InMnZr2 (No. 123)
functional: PET-OMat-S (machine-learned potential)
single-crystal elastic constant C44: 23.46 GPa
Hill-averaged Poisson ratio: 0.351
longitudinal wave velocity of the polycrystalline aggregate: 4.468 km s⁻¹
shear sound speed (polycrystalline): 2.141 km s⁻¹
elastic-constant Debye temperature T_D: 266.9 K

PbLa2SrO6 (No. 148)
functional: SevenNet-l3i5 (machine-learned potential)
single-crystal elastic constant C44: 27.80 GPa
Hill-averaged Poisson ratio: 0.276
longitudinal wave velocity of the polycrystalline aggregate: 4.338 km s⁻¹
shear sound speed (polycrystalline): 2.412 km s⁻¹
elastic-constant Debye temperature T_D: 309.9 K

ZnCd4STe4 (No. 160)
functional: Stillinger-Weber (force field)
single-crystal elastic constant C44: 19.79 GPa
Hill-averaged Poisson ratio: 0.297
longitudinal wave velocity of the polycrystalline aggregate: 3.701 km s⁻¹
shear sound speed (polycrystalline): 1.987 km s⁻¹
elastic-constant Debye temperature T_D: 210.6 K

WFe2AuN (P4/mmm)
functional: PET-OMat-S (machine-learned potential)
remark: not the ground state
single-crystal elastic constant C44: 60.77 GPa
Hill-averaged Poisson ratio: 0.311
longitudinal wave velocity of the polycrystalline aggregate: 4.542 km s⁻¹
shear sound speed (polycrystalline): 2.378 km s⁻¹
elastic-constant Debye temperature T_D: 340.1 K

Cd2B2SiO7 (P-421m)
functional: SevenNet-0 (machine-learned potential)
single-crystal elastic constant C44: 36.25 GPa
Hill-averaged Poisson ratio: 0.323
longitudinal wave velocity of the polycrystalline aggregate: 6.712 km s⁻¹
shear sound speed (polycrystalline): 3.431 km s⁻¹
elastic-constant Debye temperature T_D: 525.6 K

GaHgSbS (No. 160)
functional: DFT-PBEsol
single-crystal elastic constant C44: 21.34 GPa
Hill-averaged Poisson ratio: 0.302
longitudinal wave velocity of the polycrystalline aggregate: 3.609 km s⁻¹
shear sound speed (polycrystalline): 1.920 km s⁻¹
elastic-constant Debye temperature T_D: 212.8 K

MgCu2SiSe4 (I-42m)
functional: PET-OMAD-S (machine-learned potential)
single-crystal elastic constant C44: 33.42 GPa
Hill-averaged Poisson ratio: 0.346
longitudinal wave velocity of the polycrystalline aggregate: 4.459 km s⁻¹
shear sound speed (polycrystalline): 2.164 km s⁻¹
elastic-constant Debye temperature T_D: 260.2 K

VIn2AsO8 (No. 82)
functional: CHGNet 0.3.0 (machine-learned potential)
single-crystal elastic constant C44: 22.69 GPa
Hill-averaged Poisson ratio: 0.378
longitudinal wave velocity of the polycrystalline aggregate: 5.342 km s⁻¹
shear sound speed (polycrystalline): 2.368 km s⁻¹
elastic-constant Debye temperature T_D: 353.4 K

ZnSnS2 (No. 164)
functional: PET-OMat-S (machine-learned potential)
single-crystal elastic constant C44: 21.58 GPa
Hill-averaged Poisson ratio: 0.373
longitudinal wave velocity of the polycrystalline aggregate: 4.188 km s⁻¹
shear sound speed (polycrystalline): 1.882 km s⁻¹
elastic-constant Debye temperature T_D: 229.9 K

CdGaFe6 (No. 123)
functional: DFT-PBEsol
remark: doubtful: the cell is unstable against strain in DFT
single-crystal elastic constant C44: 124.1 GPa
Hill-averaged Poisson ratio: 0.352

InScSe3 (No. 160), lattice parameters set to YInSe3 values
functional: PET-OMAD-S+D3(BJ) (machine-learned potential)
single-crystal elastic constant C44: 10.87 GPa
Hill-averaged Poisson ratio: 0.225

Cu4Ag2Ni (No. 160)
functional: EAM (force field)
single-crystal elastic constant C44: 31.01 GPa
Hill-averaged Poisson ratio: 0.383
longitudinal wave velocity of the polycrystalline aggregate: 4.121 km s⁻¹
shear sound speed (polycrystalline): 1.793 km s⁻¹
elastic-constant Debye temperature T_D: 252.5 K

AgGdLa2 (No. 139)
functional: PET-OMat-S (machine-learned potential)
single-crystal elastic constant C44: 30.77 GPa
Hill-averaged Poisson ratio: 0.249
longitudinal wave velocity of the polycrystalline aggregate: 2.892 km s⁻¹
shear sound speed (polycrystalline): 1.671 km s⁻¹
elastic-constant Debye temperature T_D: 175.7 K

Li3TeS3F (No. 160)
functional: DFT-PBEsol
single-crystal elastic constant C44: 3.14 GPa
Hill-averaged Poisson ratio: 0.357
hole effective mass m_h* harmonically averaged over directions: 1.024 m0

Ca4P2BrCl (I-4)
functional: MACE-MPA-0 (machine-learned potential)
single-crystal elastic constant C44: 10.02 GPa
Hill-averaged Poisson ratio: 0.337
longitudinal wave velocity of the polycrystalline aggregate: 4.200 km s⁻¹
shear sound speed (polycrystalline): 2.084 km s⁻¹
elastic-constant Debye temperature T_D: 211.8 K

ZnNa2SiTe4 (No. 82)
functional: PET-OMat-S (machine-learned potential)
single-crystal elastic constant C44: 13.83 GPa
Hill-averaged Poisson ratio: 0.336
longitudinal wave velocity of the polycrystalline aggregate: 2.879 km s⁻¹
shear sound speed (polycrystalline): 1.432 km s⁻¹
elastic-constant Debye temperature T_D: 147.6 K